Within r2SCAN+rVV10, CsLiBr2 (space group P4/nmm) is found to have a conduction-band effective mass of 0.37 m0. C20H16Cl2N4O8Pt (space group P-1) was studied in r2SCAN+rVV10, where its conduction-band effective mass equals 9.30 m0. Within r2SCAN+rVV10, BaLaCuSe2S (space group Cmcm) is found to have a conduction-band effective mass of 0.59 m0. Fr2LiEuBr6 (space group Fm-3m) was studied in r2SCAN+rVV10, where its conduction-band effective mass equals 11.00 m0. Within r2SCAN+rVV10, C21H21NO (space group P1) is found to have a conduction-band effective mass of 6.20 m0. KCrP2Se3S4 (space group C2) was studied in r2SCAN+rVV10, where its conduction-band effective mass equals 3.50 m0. Within r2SCAN+rVV10, Ba2CaSnS4 (space group P2/m) is found to have a conduction-band effective mass of 0.49 m0. BaSnP2Se8 (space group P-3) was studied in r2SCAN+rVV10, where its conduction-band effective mass equals 0.17 m0. K2Dy4Cu4Se9 (space group C2/m) was studied in r²SCAN, where its conduction-band effective mass equals 0.63 m0. Within r2SCAN+rVV10, K2Li3I5 (space group C2/m) is found to have a conduction-band effective mass of 0.33 m0. RbNa2LiF4 (space group Cmcm) was studied in r²SCAN, where its conduction-band effective mass equals 0.57 m0. Within r²SCAN, NbSiO4 (space group I41/amd) is found to have a conduction-band effective mass of 3.00 m0. K2Y2TeS6 (space group C2/m) was studied in r2SCAN+rVV10, where its conduction-band effective mass equals 1.90 m0. TlAcF4 (space group I41/amd) was studied in r²SCAN, where its conduction-band effective mass equals 0.76 m0. Within r2SCAN+rVV10, C26H6F10N2 (space group P-1) is found to have a conduction-band effective mass of 7.30 m0. Ba3CoO5 (space group I4/mcm) was studied in r2SCAN+U, where its conduction-band effective mass equals 6.90 m0. Within r2SCAN+U, NiMnP2O7 (space group C2) is found to have a conduction-band effective mass of 12.00 m0. Within r²SCAN, AgAuSe4 (space group P2/c) is found to have a conduction-band effective mass of 0.32 m0. Tl2MnScO6 (space group P1) was studied in r²SCAN, where its conduction-band effective mass equals 0.47 m0. ZnCl2·3H2O (space group P-1) was studied in r2SCAN+rVV10, where its conduction-band effective mass equals 0.44 m0. Within r²SCAN, rorisite (CaClF) (space group P4/nmm) is found to have a conduction-band effective mass of 0.67 m0. NaTl3Np3S8 (space group R-3m) was studied in r2SCAN+rVV10, where its conduction-band effective mass equals 5.60 m0. Ca2RhH5 (space group I4mm) was studied in r²SCAN, where its conduction-band effective mass equals 0.71 m0. Within r2SCAN+rVV10, CsRbNaSb (space group P-3m1) is found to have a conduction-band effective mass of 0.19 m0. Within r2SCAN+U, Cr3(PO4)2 (space group P21/c) is found to have a conduction-band effective mass of 14.00 m0. Within r²SCAN, KAgHfSeS2 (space group P21/m) is found to have a conduction-band effective mass of 0.87 m0. CsCaHCl2 (space group P4/mmm) was studied in r2SCAN+rVV10, where its conduction-band effective mass equals 0.71 m0. Within r²SCAN, KNaAs2O6 (space group C2/c) is found to have a conduction-band effective mass of 0.56 m0. C12H10BiBr3N2 (space group P-1) was studied in r2SCAN+rVV10, where its conduction-band effective mass equals 4.70 m0. CaZrO3 (space group R-3c) was studied in r²SCAN, where its conduction-band effective mass equals 0.87 m0. Within r2SCAN+rVV10, Rb2K2HgSb2 (space group R-3m) is found to have a conduction-band effective mass of 0.27 m0. Within r2SCAN+rVV10, SrPb5Br12 (space group C2/m) is found to have a conduction-band effective mass of 0.56 m0.